DFT results

With DFT (PBEsol), we obtain for sulvanite-type copper tantalum sulfide a calculated direct band gap of 2.321 eV.